α-Al2O3 [R-3c], C on Al's site next to Zn on Al's site, charge +1, spin 1/2, about C1 symmetry, nucleus: O with 2 Al at 1.83 to 1.91 Å and 1 Zn at 1.94 Å, with the most spin by HSE06 hybrid DFT -> isotropic ¹⁷O hyperfine coupling a -51.4 MHz, axial ¹⁷O hyperfine coupling b (A∥ = a + 2b) -123 MHz, quadrupole coupling eQVzz/h of ¹⁷O -13.4 MHz, field-gradient asymmetry η 0.08, net spin on the atom (in its Voronoi cell) 0.794 electrons, net s spin on the atom (in its PAW sphere) 0.012 electrons
HfZrO4 [Pc], Sr on Hf's site next to Ta on Hf's site, polar orthorhombic phase, Hf and Zr in alternate (001) planes, charge -2, spin 1/2, about C1 symmetry, nucleus: O with 1 Ta at 2.02 Å, 2 Zr at 2.09 to 2.19 Å and 1 Sr at 2.48 Å, 2.02 Å from the atom with the most spin by DD-PBE0 on HSE06 geometries -> isotropic ¹⁷O hyperfine coupling a 2.98 MHz, axial ¹⁷O hyperfine coupling b (A∥ = a + 2b) -2.35 MHz, quadrupole coupling eQVzz/h of ¹⁷O 1.24 MHz, net spin on the atom (in its Voronoi cell) 0.023 electrons
monoclinic ZrO$_{2}$ [P2$_{1}$/c], pair made of chlorine on the oxygen site and calcium on the zirconium site, charge -2, spin 1/2, on the O site with 3 Zr at a mean 2.09 Å, about C1 symmetry, nucleus: O with 4 Zr at 2.16 to 2.29 Å, 3.75 Å from the atom with the most spin by DD-PBE0 on HSE06 geometries -> isotropic ¹⁷O hyperfine coupling a -0.76 MHz, axial ¹⁷O hyperfine coupling b (A∥ = a + 2b) -2.45 MHz, quadrupole coupling eQVzz/h of ¹⁷O -0.48 MHz, net spin on the atom (in its Voronoi cell) 0.024 electrons
monoclinic HfO2 [P21/c], C on O's site next to Sn on Hf's site, charge +1, spin 1/2, on the O site with 3 Hf at a mean 2.08 Å, about C1 symmetry, nucleus: O with 3 Hf at 2.10 to 2.16 Å, 2.72 Å from the atom with the most spin by PBEsol on HSE06 geometries (remark: this charge is never the stable one) -> isotropic ¹⁷O hyperfine coupling a -10.2 MHz, axial ¹⁷O hyperfine coupling b (A∥ = a + 2b) -6.00 MHz, quadrupole coupling eQVzz/h of ¹⁷O 0.99 MHz, net spin on the atom (in its Voronoi cell) 0.041 electrons
α-quartz SiO2 [P3221], S on O's site next to Sn on Si's site, charge -1, spin 1/2, about C1 symmetry, nucleus: O with 1 Si at 1.57 Å and 1 Sn at 2.00 Å, 2.0 Å from the atom with the most spin by PBEsol on HSE06 geometries -> isotropic ¹⁷O hyperfine coupling a -21.5 MHz, axial ¹⁷O hyperfine coupling b (A∥ = a + 2b) -1.74 MHz, quadrupole coupling eQVzz/h of ¹⁷O -4.82 MHz, net spin on the atom (in its Voronoi cell) 0.012 electrons
beta-Ga$_{2}$O$_{3}$ [C2/m], pair made of sulfur on the oxygen site and beryllium on the gallium site, charge 0, spin 1/2, on the Ga site with 4 O at a mean 1.84 Å and the O site with 3 Ga at a mean 1.91 Å, about Cs symmetry, nucleus: O with 4 Ga at 1.87 to 2.09 Å, 2.99 Å from the atom with the most spin, mean of 2 alike by HSE06 hybrid DFT (remark: this charge is never the stable one) -> isotropic ¹⁷O hyperfine coupling a -3.03 MHz, axial ¹⁷O hyperfine coupling b (A∥ = a + 2b) -2.99 MHz, quadrupole coupling eQVzz/h of ¹⁷O -2.60 MHz, field-gradient asymmetry η 0.16, net spin on the atom (in its Voronoi cell) 0.017 electrons, net p spin on the atom (in its PAW sphere) 0.013 electrons
hafnon (HfSiO$_{4}$), pair made of a missing hafnium atom and fluorine on the oxygen site, charge 0, spin 1/2, about C1 symmetry, nucleus: O with 1 Si at 1.69 Å and 1 Hf at 2.39 Å, with the most spin by HSE06 hybrid DFT (remark: this charge is never the stable one) -> isotropic ¹⁷O hyperfine coupling a -40.0 MHz, axial ¹⁷O hyperfine coupling b (A∥ = a + 2b) -131 MHz, quadrupole coupling eQVzz/h of ¹⁷O -14.9 MHz, field-gradient asymmetry η 0.31, net spin on the atom (in its Voronoi cell) 0.894 electrons, net s spin on the atom (in its PAW sphere) 0.011 electrons
Mg1 O1, pair made of nitrogen on the oxygen site and lithium on the magnesium site, charge -1, spin 1/2, about C4v symmetry, nucleus: O with 5 Mg at 2.04 to 2.08 Å and 1 Li at 2.17 Å, 3.03 Å from the atom with the most spin, mean of 4 alike by HSE06 hybrid DFT -> isotropic ¹⁷O hyperfine coupling a -4.50 MHz, axial ¹⁷O hyperfine coupling b (A∥ = a + 2b) -2.73 MHz, quadrupole coupling eQVzz/h of ¹⁷O 0.48 MHz, field-gradient asymmetry η 0.08, net spin on the atom (in its Voronoi cell) 0.014 electrons, net s spin on the atom (in its PAW sphere) 0.001 electrons